ordered Mg0.25Hg0.75S (P3m1, no. 156) | DFT-PBEsol | volume: 25 Å³ per atom
BaAu2O4 (I41/a), +1.2% uniaxial strain along [001] | DFT-PBEsol | static dielectric constant: 11
WGeSi (P-62m, no. 189), in the RuGeSi lattice | DFT-PBEsol | computed band gap: 0.0 eV
RbBrF6 (R-3m, no. 166), (10-10) plane strained biaxially by +1.5% | TPSSh | computed smallest direct gap: 5.030 eV
CaBiN (Pmmn, no. 59) | rev-vdW-DF2 (remark: doubtful) | density of states within about 0.2 eV of the Fermi level: 0.186 states/eV per atom
KAu2 (Imma, no. 74) | r2SCAN+SOC | density of states within about 0.2 eV of the Fermi level: 0.211 states/eV per atom
Zr4CdSiC2 (P-6m2, no. 187) | SCAN+rVV10 (remark: doubtful: it includes the strain energy of another functional's geometry) | formation energy: -0.8 eV per atom
Mo2Ru (I4/mmm, no. 139) | PET-OMAD-S (machine-learned potential) | volume: 15 Å³ per atom
In3S (R-3m, no. 166) | PBEsol+D3(BJ) (remark: doubtful: it includes the strain energy of another functional's geometry) | formation energy: -0.2 eV per atom
ordered AlP0.75As0.25 (Amm2, no. 38) | DFT-PBEsol | lowest optical phonon at the zone centre (negative if imaginary): 81.28 cm⁻¹ | mean electronic relative permittivity: 8.620 | mean lattice thermal conductivity at 300 K: 45.55 W/(m K) | mean lattice thermal conductivity at 300 K with a single isotope of each element: 45.55 W/(m K) | long-wavelength refractive index (mean over directions): 2.936
Ti4ZrV3C4 (R3m, no. 160) | DFT-r2SCAN | formation energy: -0.6 eV per atom
ZrTiAg (I4mm, no. 107), +2% axial strain in the [100] direction | DFT-HSE06 | lowest optical phonon at the zone centre (negative if imaginary): 122.9 cm⁻¹
beta-PbO2, -1.5% axial strain in the [100] direction | DFT (LDA) (remark: doubtful: the cells may differ in a second way, such as a distortion that only some of them made, so their differences needn't come from the stated change) | energy relative to the unstrained cell: -0.755 meV/atom | uniaxial stress, positive in tension: -0.495 GPa
ZnRuGa (Cmcm, no. 63) | MACE-MPA-0 (machine-learned potential) (remark: without LO-TO splitting) | highest zone-center phonon: 196 cm⁻¹
BaSrSn (F-43m, no. 216) | MS-PBEl | formation energy: -0.6 eV per atom
ZrWSn2S8 (C2/m, no. 12) | DFT-r2SCAN | formation energy: -0.8 eV per atom